First-principles data

1. amorphous HfO2 with 6.7 F per nm², surface Hf atom (bonded to 6 O, and to O of the adsorbate; 4.0 Å below the adsorbate-free surface's top heavy atom) beside intact adsorbed acetylacetone (enol), coverage 0.84 per nm²: PBEsol ΔSCF on r2SCAN+rVV10 geometries (remark: its lab check passed, but had no case like this; one small patch, and a learned potential made the glass; the surface is metastable, as it has a lower form; its calibration, in a metal, may not carry over; less sure for a transition metal in a compound) Hf 4f7/2 BE (vs. E_vac of the adsorbate-free surface, one-point calibration to experiment) 21.58 eV